First-principles data

With r2SCAN, we obtain for the Ti-Sn compound TiSn (space group I4/mmm) a N(E) within ~0.2 eV of EF of 0.896 states/eV per atom and an average Fermi velocity of 3.441 10⁵ m/s. Calculations on beryllium mercury telluride (BeHg₅Te₆) (space group P3m1) with PBEsol yield a C44 of 13.19 GPa, a VRH Poisson's ratio of 0.350, a longitudinal sound speed in the polycrystalline material of 2.876 km/s, a polycrystalline shear wave velocity of 1.382 km/s and a ΘD (elastic) of 145.1 K. Calculations on the Ni-Al compound Ni₅Al₆ (space group Immm) with r2SCAN yield a ΔEf of -0.64 eV/atom. With r2SCAN+D3(BJ), we obtain for neon (space group Im3̄m) a CBM effective mass of 0.76 m₀. Experimentally, Ne (solid, Fm-3m) has an electron mass of 0.5 m_e (from Wannier series of Xe impurity, impurity exciton spectra). Calculations on AgAl3 (space group P63/mmc) with HSE06 yield a volume of 18.3 Å^3/atom. Calculations on Cd₄AtI₇ (space group Cm) with LDA yield a ΔEf of -0.89 eV/atom. With MS1, we obtain for NaYZn2Ga2 (space group P-3m1) a theoretical Eg of 0.00 eV. With PBEsol+SOC, we obtain for thulium oxide selenide (space group P3̄m1) (on the lattice of Tm2O2S) a magnetic moment of 0.69 Bohr magnetons per atom.